[r2SCAN, from the Fermi surface] Hf2ZrSi2 (space group P4/mbm): average Drude plasma frequency = 3.71 eV